DFT results

crystal & space group & system & method & remark & result \\
\hline
CaAuInGa & C2/m & (100) surface, 10.4 Å film & HSEsol+SOC & doubtful & DOS within ~0.2 eV of E_F 0.329 states/eV per atom \\
CsFeF₄ & Pbcm & Rb_{Cs}, on 1 of 4 sublattice sites & GGA-PBEsol & not the ground state & M_tot per cell 20 μB; largest on-site spin moment 4.000 μB \\
Ir₈Co & I4/mmm & V_{Ir}⁰ (next to 1 Co and 11 Ir), Ir-rich case, periodic cell with 27 atoms & r²SCAN & - & energy of formation 1.4 eV \\
(010)-oriented TiCo₆Al₅ surface & Cmmm & t_film = 6.0 Å & HSE12 & doubtful: it includes the strain energy of another functional's geometry & surface energy γ 2.3 J m-2 \\
Ca2ScBiO6 & P21/c & - & GGA-PBEsol & - & lowest optical phonon frequency at Γ (imaginary shown as negative) 81.00 cm⁻¹ \\
Zr₃Co₂Cu & P4/mmm & - & r²SCAN & - & volume 16 Å^3/atom \\
La2Zn2AlIn & Cm & - & GGA-PBEsol & - & polycrystalline transverse sound velocity 2.425 km/s; Debye temperature from elastic wave velocities 280.0 K \\
(101̄0)-oriented Cu₂Si surface & P6̄2m & t_film = 9.9 Å & GGA-PBEsol & - & E_vac − E_F 4.8 eV \\
MoNiP & Pnma & (001) surface, 10.4 Å film & HSE & - & DOS within ~0.2 eV of E_F 0.390 states/eV per atom \\
SrAgCuSi₂ & I4̄m2 & Zn_{Ag}, on 1 of 5 sublattice sites & r²SCAN & - & ΔE_sub -0.3 eV \\
Sr3Rh7Cu2 & C2/m & neutral Rh vacancy (7-fold site), 36-atom cell, from the pure elements & PET-MAD-S 1.6 (machine-learned potential) & - & energy of formation 1.4 eV \\
Co₂AgCu₄ & R3m & - & EAM (force field) & - & elastic stiffness constant C44 27.27 GPa; Hill-averaged Poisson ratio 0.373 \\
sodium hexachloropalladate & R3̄ & - & HSE06+D3 & - & calculated minimum direct band gap 2.990 eV \\
(010)-oriented ZrNb₂C₃ surface & Immm & t_film = 6.8 Å & HSE & doubtful & E_vac − E_F 3.3 eV \\
ilmenite magnesium metatitanate & - & Rh_{Ti}, on 1 of 8 sublattice sites & HSE & doubtful: it includes the strain energy of another functional's geometry & ΔE_sub 8.1 eV \\
MgAu₅As & P4/mmm & V_{Au}⁰ (10-fold site), relative to the pure elements, supercell of 28 atoms & r²SCAN & - & energy of formation 0.4 eV \\
HfSn₄S₉Se & - & Se_{S}⁰ (site 3 of 9) in a sheet, relative to the pure elements, supercell of 30 atoms & GGA-PBEsol & - & energy of formation 0.3 eV \\
Ga2TeSe & Pnma & - & rVV10 & without LO-TO splitting & highest-frequency Γ mode without LO–TO splitting 275 cm⁻¹ \\
lead monoxide & P6₃mc & nanosheet, 4 layers thick & LDA & doubtful & electron affinity 2.8 eV \\
boron monoselenide & R3̄m & - & r2SCAN+D3(BJ) & - & absorption edge at α = 10 μm⁻¹ 3.608 eV; reflectance at 589 nm 23.18 %; n(589 nm) 2.857; imaginary refractive index (589 nm) 0.000; n(193 nm) 2.985; imaginary refractive index (193 nm) 2.267 \\
Sr4Bi2Sb & I-42d & - & rev-vdW-DF2 & - & DOS within ~0.4 eV of E_F 0.722 states/eV per atom \\
trirutile-type nickel tantalate & - & - & WC & - & magnetic moment 0.2 μ_B/atom \\
Y₂Ni₄GeSb₃ & P4̄m2 & Bi_{Sb} (4-fold site), on 1 of 12 sublattice sites & PET-MAD-S 1.6 (machine-learned potential) & - & ΔE_sub 1.1 eV \\
Ti2Pt2Cu2InAl & P-4m2 & - & r²SCAN & - & lattice parameter a 4.337 Å; c 6.397 Å \\
ScCu₄In & F4̄3m & Ag_{Cu}, on 1 of 16 sublattice sites & HSE & - & ΔE_sub 0.4 eV \\
Cs₃RbAg₂P₂ & Pm & Rb_{Ag}⁰, cell size N_atoms = 32 & HSE & - & calculated largest spacing between adjacent energy levels near the Fermi level 1.388 eV; calculated energy of the lowest unoccupied state relative to the highest occupied state 1.388 eV \\
PdSiS3 & C2/m & Au substituting for Pd, 1 in 6 & mTASK & - & calculated largest spacing between adjacent energy levels near the Fermi level 0.958 eV; calculated energy of the lowest unoccupied state relative to the highest occupied state 0.312 eV \\
(100)-oriented CaBi₂F₈ surface & I4/mmm & t_film = 8.4 Å & r²SCAN & - & electron affinity 3.6 eV \\
Ta₅VSn₂ & P4̄m2 & Nb_{V}, on 1 of 4 sublattice sites & GGA-PBEsol & - & DOS within ~0.4 eV of E_F 1.056 states/eV per atom \\
Ta3NbW2Ru2 & Pmm2 & neutral Ru-on-W antisite, 32-atom cell, from the pure elements & GGA-PBEsol & - & energy of formation -0.3 eV \\
Co3GaAl3 & R-3m & Zn substituting for Ga, 1 in 4 & GGA-PBEsol & - & DOS within ~0.4 eV of E_F 0.534 states/eV per atom; spin polarization near the Fermi level 8.24 %; M_tot per cell 2.494 μB; largest on-site spin moment 0.229 μB \\
Ba₄Si₂SeS₇ & P1 & - & r²SCAN & - & conduction-band effective mass 0.85 m_0 \\